DFT results

compound & space group & case & theory & remark & result & lab value \\
\hline
ordered CdS$_{0.5}$Se$_{0.5}$ & P$\bar{4}$m2 & neutral Se vacancy (VSe), 32-atom cell, from the pure elements & r2SCAN+rVV10 & - & defect formation energy 3.07 eV & - \\
IrNiSi$_{2}$(100) slab & Pmn2$_{1}$ & 3.5 Å film & PET-OMat-S (machine-learned potential) & - & surface energy 1.69 J/m² & - \\
NiAs-type CrSb(10$\bar{1}$0) slab & P6$_{3}$/mmc & 10.3 Å film & DFT (PBEsol) & - & mean distance to the nearest neighbour 2.682 Å; distance between the film's outermost nuclei 9.162 Å; shortest distance between two atoms 2.675 Å & - \\
MoB$_{2}$ & P6$_{3}$/mmc & - & DFT (PBE) & doubtful: it includes the strain energy of another functional's geometry & energy of formation -0.34 eV per atom & MoB2 (hexagonal, P6/mmm): formation enthalpy = -96.2 kJ/mol (298 K) \\
Sc4MgZnS8 & F-43m & neutral Zn interstitial, 28-atom cell, from the pure elements & DFT (PBEsol) & doubtful & defect formation energy 1.09 eV & - \\
Sn$_{2}$GeSeTe$_{2}$(11$\bar{2}$0) slab & P3m1 & 8.7 Å film & DFT (PBE) & - & surface energy 0.19 J/m² & - \\
Li$_{4}$C$_{2}$P$_{3}$N & Amm2 & - & PET-OMat-S (machine-learned potential) & - & volume 20.8 Å³ per atom & - \\
Ga$_{3}$Te$_{2}$S & C2/m & - & PET-MAD-S 1.6+D3(BJ) (machine-learned potential) & - & shear modulus (Hill average) 15.14 GPa; Young's modulus (Hill average) 37.31 GPa; highest zone-centre vibration of the computed cell 348.1 cm⁻¹; Poisson's ratio (Hill average) 0.232 & - \\
BaPtP & P2$_{1}$3 & neutral P vacancy (VP), 24-atom cell, from the pure elements & DFT (PBEsol) & - & defect formation energy 3.00 eV & - \\
HfZr$_{2}$N$_{3}$(010) slab & C2/m & 4.8 Å film & r2SCAN meta-GGA & - & work function 3.35 eV & - \\
B2 MgSc(110) slab & - & 10.1 Å film & DFT (PBEsol) & - & surface energy 1.14 J/m² & - \\
chalcostibite CuSbS$_{2}$(100) slab & Pnma & 12.0 Å film & DFT (PBE) & doubtful: it includes the strain energy of another functional's geometry & surface energy 0.41 J/m² & - \\